Computed values

Within RPBE//r²SCAN+rVV10, the ligand transfer F* + Ga(CH3)3 → CH3* + GaF(CH3)2, which hands CH3 to a top Hf atom (originally bonded to 5 F and 3 O) on m-HfO<sub>2</sub>(-111) fluorinated to 18.3 F per nm² (lateral cell area of 1.31 nm²) (remark: not checked against measurements; the starting site has a lower form; the surface is metastable, as it has a lower form) is found to have a reactant adsorption energy before reaction (negative means binding) of 0.25 eV, a reaction energy from the separated reactants to the separated products of 1.09 eV, a final-state energy before desorption, relative to the separated reactants of 1.03 eV and an energy change on desorption of the gaseous product of 0.06 eV.
Within transition-state theory on optB88-vdW//r²SCAN+rVV10, the reaction [C5H7O2]* + Mo(PhEt)2 → [C5H7O2]Mo(PhEt)* + PhEt (Mo(PhEt)2 = bis(ethylbenzene)molybdenum) at a full inhibitor layer of acetylacetone (enol) (bound by Hacac + OH* → C5H7O2* + H2O; 3.6 per nm²) on amorphous Al<sub>2</sub>O<sub>3</sub> with 7.2 OH/nm² (surface cell area 1.11 nm², p = 10 Pa) (remark: not checked against measurements; from a constrained structure, not a true saddle; one patch of a glass that a learned potential made; the slab has a lower form; the top may be a constrained point on the way into the layer; the true top may be higher; with estimated vibrations) is found to have a log10 of the reaction probability at 250 °C of -19.0.
Within CCSD(T)//PBE0-D3(BJ), the gas-phase reaction SnCl3(NMe2) → SnHCl3 + MeN=CH2 (remark: not checked against measurements) is found to have a reaction enthalpy at 298 K of 99.1 kJ/mol.
Within r²SCAN+rVV10 on r²SCAN geometries, cleavage along a (111) plane decorated with H interstitials in Al in Fm-3m, #225 (1 H per 4 primitive in-plane unit cells (planar density 3.63 × 10¹⁴ cm⁻²), electrically neutral cell, fracture plane between layers initially 2.30 Å apart) (remark: not checked against measurements) is found to have a change in unrelaxed cleavage energy per H atom with respect to the pristine crystal of -0.54 eV, a maximum traction under rigid separation (estimated at the r2SCAN peak-traction opening) of 11.7 GPa and a relative change in maximum cleavage stress with respect to the pristine crystal, estimated at the separation where the r²SCAN traction peaks of -16.7 %.
Within r²SCAN+rVV10//rev-vdW-DF2, the reaction 2 MoO2Br2(g) + SiH(CH3)3(g) → Mo(s) + MoOBr2(g) + SiBr2(g) + 3 CO(g) + 5 H2(g) (remark: this method missed its lab check, putting depositions too far uphill) is found to have a ZPE-uncorrected reaction energy (electronic energies only) of 10.25 eV, a Gibbs free energy change at 200 °C for gaseous reactants and products each at 1 bar of 4.71 eV, a Gibbs free energy change at 300 °C for gaseous reactants and products each at 1 bar of 3.76 eV and a Gibbs free energy change at 400 °C for gaseous reactants and products each at 1 bar of 2.81 eV.
An O atom (bonded to 2 In and 1 Zn; 2.97 Å from the defect) at interstitial H (charge -1; as a hydroxyl; nearest metals Zn at 2.4 Å, Zn at 2.5 Å, In at 2.6 Å, In at 2.8 Å and In at 3.0 Å) in amorphous indium gallium zinc oxide with an atomic ratio of In:Ga:Zn = 2:1:1 was studied in LAK on r²SCAN geometries (remark: such values missed their lab check; a learned potential made the glass; metals trap two of the electrons, and in HSE06 such forms are almost never as stable as charge +1), where its nuclear quadrupole coupling constant C_Q of ¹⁷O equals 4.54 MHz.
[Cu(OH)2]- (solvent: water) (linear geom., spin mult. 1) was studied in B3LYP-D4/C-PCM with 12 explicit outer waters, where its average copper–hydroxide bond distance equals 1.857 Å, its average number of H-bonds donated to outer-shell waters equals 1.7 and its average hydrogen-bond number ⟨N<sub>HB</sub>⟩ (donor: outer waters, acceptor: solute) equals 4.
Within r²SCAN+rVV10, wurtzite ZnO with Mg on 33.3% of the cation sites ((0001) film at -1% biaxial strain, one quasi-random Zn32Mg16O48 cell, uniform polarization reversal through the layered hexagonal structure) (remark: not checked against measurements) is found to have a barrier height for polarization switching of 262.0 meV per formula unit and a ΔE between final and initial polarization states, E<sub>final</sub> − E<sub>initial</sub>, with dopants kept on their original sites of -0.1 meV per formula unit.
Within r²SCAN+rVV10, an interstitial As atom in romarchite (SnO) (remark: a lower state may be missing; the spin is unsure) is found to have an unpaired-spin count for q = 0 of 1, an unpaired-spin count for q = -1 of 0.0 and a local magnetic moment on the As atom in charge state 0, within its PAW sphere of 0.17 μ_B.
the L1_2 Al<sub>3</sub>Sc(111)/F/L1_2 Al<sub>3</sub>Sc(111) junction with 8.1 F atoms/nm² (bottom to top, close-packed rows parallel, leads twinned) was studied in r2SCAN (remark: an idealized interface; a lower structure may exist), where its Bader charge transfer per unit area, F (positive when the F donates electrons) equals -7.1 e/nm².
Within r²SCAN+rVV10 on rev-vdW-DF2 geometries, one Sc atom on free-standing monolayer 1H-TaS2 with one S vacancy in the upper face (remark: this method missed its lab check; noisy, as this method makes the sheet falsely magnetic) is found to have a penetration transition-state energy vs. free atom of -2.85 eV and an energy of the penetration transition state referenced to the adatom on the pristine sheet of 3.42 eV.
Within DD-PBE0 on HSE06 geometries, a defect pair of N incorporated on the O sublattice and Ge incorporated on the Si sublattice in alpha-quartz SiO<sub>2</sub> (charge 0, spin 1/2, about C1 symmetry, nucleus: Ge with 3 O at 1.73 Å and 1 N at 1.80 Å, part of the defect, 1.8 Å from the atom with the most spin) is found to have a ⁷³Ge quadrupolar coupling constant of 22.4 MHz and a Voronoi spin population of the atom of 0.002 electrons.
Within HSE06 on r²SCAN geometries, an In atom (bonded to 5 O; 3.28 Å from the defect) at interstitial H (charge +1; as a hydroxyl; nearest metals Ga at 2.5 Å, Ga at 2.6 Å, In at 2.9 Å, In at 3.3 Å and Zn at 3.5 Å) in amorphous In-Ga-Zn oxide (In:Ga:Zn = 1:3:2) (remark: such values missed their lab check, which had only other elements; a learned potential made the glass; the sign means little, as η is near 1) is found to have a ¹¹⁵In NQCC (C_Q) of 225 MHz.
Cr3Si-type Mo<sub>3</sub>Si was studied in RPBE, where its relaxed volume difference with respect to the rev-vdW-DF2 value equals 2.2 %.
HfTe<sub>3</sub> in P2<sub>1</sub>/m, #11 (relaxed using the r2SCAN functional, b the shortest axis and c the longest) was studied in PBEsol + Boltzmann transport with a constant mean free path (remark: the same calculation in r2SCAN missed its lab check; without dispersion, so weakly bound layers or chains may lie too far apart; so anisotropic that a polycrystal's value can lie far from the mean; numerically unsure, as it hardly conducts in one direction), where its Hall carrier concentration n<sub>H</sub> at 295 K (from the magnitude of the mean R<sub>H</sub>) equals 0.598 ×10²² cm⁻³.
hydrogen loss from adsorbed SiH<sub>4</sub> (SiH<sub>4</sub>* → SiH<sub>3</sub>* + H*) on the Si-terminated C54-TiSi<sub>2</sub>(111) slab carrying 4.4 preadsorbed CH<sub>3</sub>CH(CH<sub>3</sub>)O/nm² (simulation cell of 1.36 nm² in the surface plane) was studied in r²SCAN+rVV10//rev-vdW-DF2 (remark: the same calculation in rev-vdW-DF2 missed its lab check on clean surfaces' barriers; the surface itself rearranges; an adsorbed state may be short-lived; the layer has a lower arrangement that the search missed; counts from the reactant's rearranged layer; the top may be too high, as its layer is in a higher form than the reactant's; the search may have missed a lower arrangement of the layer), where its reverse E<sub>a</sub> relative to isolated adsorbed products equals 0.74 eV.
Within RPBE//r²SCAN+rVV10, the reaction Al* + 3 F* + 2 HCl(g) → Al vacancy + AlFCl2(g) + 2 HF(g) at a top Al atom (originally bonded to 5 F) on α-AlF<sub>3</sub>(01-12) at the pentacoordinated surface site (lateral cell area of 1.92 nm²) (remark: r2SCAN+rVV10 missed its lab check on which materials etch) is found to have an overall reaction energy, normalized per atom removed of 3.64 eV.
Within CCSD(T)//ωB97X-D3(BJ), the LuI<sub>2</sub> + I channel of gas-phase LuI<sub>3</sub> dissociation (remark: not checked against measurements) is found to have a bond dissociation energy D_0 of 3.72 eV.
one Na atom on free-standing monolayer 1H-WS2 with two neighbouring S vacancies in the upper face was studied in RPBE on r²SCAN+rVV10 geometries (remark: the same calculation in r2SCAN+rVV10 missed its lab check), where its E<sub>b</sub> at the lowest-energy site, relative to the free atom (positive = bound) equals 1.73 eV, its penetration transition-state energy vs. free atom equals 6.00 eV, its relative energy of the deepest site (zero: adatom on pristine sheet) equals -1.31 eV and its energy of the penetration transition state referenced to the adatom on the pristine sheet equals 6.41 eV.
Within PBEsol, the band of the symmetric Ge-H stretch of GeH3 bonded to Si (one mode per cell) at the reacting site before the step GeH3* → GeH* + H2(g) (at two bonded surface atoms (Si-GeH3 and Si-H)) on H/Si(110) (H-capped everywhere but the reacting site) (lateral cell size 1.3 nm²) (remark: not checked against measurements; rough, from few k-points) is found to have an IR intensity per cell summed over both in-plane directions of 0.4 km/mol.
atomic H adsorbed on Ru(0001) precovered with 1.3 dmpd per nm² (1.59 nm² cell, dmpd: 2,4-dimethylpentadienyl) was studied in RPBE//rev-vdW-DF2 (remark: the same calculation in rev-vdW-DF2 missed its lab check on clean surfaces), where its formation energy relative to H<sub>2</sub>(g) equals -0.41 eV.
Within RPBE//rev-vdW-DF2, Ti(CH<sub>3</sub>NCH<sub>2</sub>)(N(CH<sub>3</sub>)<sub>2</sub>)/Al<sub>3</sub>Ti(110) (Al-terminated) (remark: the same calculation in rev-vdW-DF2 missed its lab check; the program warned about an electronic state) is found to have a formation energy taking Ti(s), CH<sub>4</sub>(g), NH<sub>3</sub>(g) and H<sub>2</sub>(g) as the reference states of 3.59 eV.
Within PBEsol, a Cu monomer on a pseudomorphic Pd monolayer supported on Cu(100) (remark: the same calculation in r2SCAN+rVV10 missed its lab check on metal adatoms; the adatom is partly embedded, or the surface buckles under it; the added element's arrangement is assumed) is found to have a ΔE<sub>ads</sub> from the free atom (negative = exothermic) of -3.590 eV.
Within ωB97M-V//ωB97X-D3(BJ), the gas-phase dissociative electron attachment e⁻ + Hf(vinyl)Cl3 → HfCl3⁻ + C2H3 (remark: not checked against measurements) is found to have a 0 K thermochemical limit for the reaction of 2.41 eV.
the BCl<sub>3</sub>/W(110) adsorption system was studied in rev-vdW-DF2 (remark: this method missed its lab check), where its E<sub>ads</sub> (negative if bound) equals -2.10 eV and its formation energy taking HCl(g), BH<sub>3</sub>(g) and H<sub>2</sub>(g) as reference states equals -4.51 eV.
P substituting for one Ru atom at a depth of 4.3 Å in Al-terminated RuAl(100) was studied in rev-vdW-DF2, where its z(P) − z(top atoms of clean surface) equals -4.63 Å, its off-site relaxation distance of phosphorus equals 0.33 Å, its shortest d(P–Ru) equals 2.50 Å, its shortest d(P–Al) equals 2.57 Å, its atoms-in-molecules (AIM) charge of phosphorus equals -1.13 e and its maximum host-atom displacement equals 0.17 Å.
Within HSE06 on r²SCAN+rVV10 geometries, zinc blende GaN co-doped with 4.17% Zn and 4.17% Ti on the cation sites (fully relaxed, single Ga<sub>44</sub>Zn<sub>2</sub>Ti<sub>2</sub>N<sub>48</sub> SQS) (remark: not checked against measurements) is found to have a valence band offset relative to the wurtzite phase (anion-aligned) of 0.36 eV and a conduction-band offset relative to the wurtzite phase, aligned at the anions of -0.19 eV.
Within scalar-relativistic LDA, an isolated As⁰–Ba⁰ atom pair (lowest electronic state found, relative to the separated-atom limit) (remark: not checked against measurements) is found to have an energy relative to the separated atoms at R = 2.2 Å of -1.211 eV and an energy relative to the separated atoms at R = 2.4 Å of -2.297 eV.
Within r²SCAN with a full core hole, an O atom (neighbours Ga at 1.82 Å (which has 4 O), Ga at 1.84 Å (4 O), Zn at 2.12 Å (4 O); 2.24 Å from the defect) at an O vacancy (charge +2; the missing O was bonded to 1 Ga and 3 Zn; nearest metals Zn at 1.9 Å, Zn at 2.4 Å, Ga at 2.8 Å, Zn at 3.0 Å and Zn at 3.1 Å) in amorphous indium gallium zinc oxide with an atomic ratio of In:Ga:Zn = 1:3:6 (broadening width 1 eV, energies corrected to reproduce the experimental peak in ZnO) (remark: such values missed their lab check; a learned potential made the glass) is found to have a leading-edge position of the O K-edge XAS at σ<sub>abs</sub> = 0.25 Mb of 532.28 eV, an absorption-weighted mean photon energy ⟨E⟩ at the O K edge from 528 to 548 eV of 538.67 eV, an O K-edge XAS peak position (1st of 3 peaks) of 534.4 eV, a photon energy of O K-edge absorption peak 2 of 3 of 537.1 eV and an oxygen K-edge NEXAFS peak position (3rd peak out of 3) of 538.3 eV.
Within r²SCAN-D4//ωB97X-D3(BJ), the gas-phase reaction SiCl3(CH2CH2CH3) + Si(OH)(CH3)(OSiH3)2 → Si(CH3)(OSiH3)2(OSiCl2(CH2CH2CH3)) + HCl (second reactant: a molecular model of a silanol beside a methyl; surface modeled: a low-k organosilicate) (remark: not checked against measurements; part of the path wasn't followed, so the barrier may be higher) is found to have an enthalpic barrier at 298 K from infinitely separated reactants along the singlet reaction path of 43.3 kJ/mol.
A defect pair of Mg incorporated on the Si sublattice and Hf incorporated on the Si sublattice in β-Si<sub>3</sub>N<sub>4</sub> in P6<sub>3</sub>/m, #176 (charge 0, C1 symmetry, local vibrational mode: the 3rd highest of 4, mostly of atoms other than the defect's Mg, in a phonon gap) was studied in r2SCAN, where its mode kinetic energy fraction on N at 1.92 Å from the defect's Mg equals 0.64, its KE(defect Mg)/KE(mode) equals 0.07, its kinetic energy distribution (KED) fraction for one silicon atom in the vicinity of the defect equals 0.06, its kinetic energy distribution (KED) fraction for one hafnium atom in the vicinity of the defect equals 0.04 and its kinetic energy distribution (KED) fraction for one nitrogen atom in the vicinity of the defect equals 0.03.
adsorbed Al(Me-amd)Cl<sub>2</sub> on CoAl(110) with Al/Co termination (Me-amd: N,N'-dimethylacetamidinate) was studied in rev-vdW-DF2, where its change in zero-point energy upon adsorption equals 0 eV, its Bader charge on the adsorbate (net) equals -0.22 e, its adsorption-induced work function change at a coverage of one adsorbate per 0.91 nm² equals -0.78 eV and its upper end of the adsorbate's harmonic vibrational spectrum equals 3054 1/cm.